Formula	System	Method	Remark	Result
SiCl3 on the Ni-terminated (100) surface of δ-Ni2Si (axes b < a < c) bearing 7.6 O atoms per nm²	1.05 nm² cell	rev-vdW-DF2	the surface itself rearranges; the layer rearranges into a higher form than its reference, and a lower one may exist; the layer has a lower arrangement that the search missed; may include a further rebuilding of the surface	d(Cl_ads–Ni_surf), shortest 2.27 Å; d(Si_ads–Ni_surf), shortest 2.25 Å; longest chlorine-silicon bond length in the adsorbate 2.17 Å
SiH2Cl2 adsorbed on bare Ni(100)	coverage 1.04 per nm², intact	rev-vdW-DF2	at best metastable, as a reacted form is lower in r2SCAN+rVV10	length of the shortest adsorbate-to-surface Cl-Ni bond 2.50 Å